| crystal | symmetry | case | theory | remark | result |
|---|---|---|---|---|---|
| AgGaOS | Pmm2 | - | LDA | doubtful: it includes the strain energy of another functional's geometry | formation energy -0.84 eV per atom |
| LaCo2As2 | I4/mmm | (101) surface, 11.4 Å film | PBE | - | density of states within about 0.2 eV of the Fermi level 0.667 states/eV per atom; spin polarisation near the Fermi level 10.86 %; largest spin moment on one atom 0.809 μB |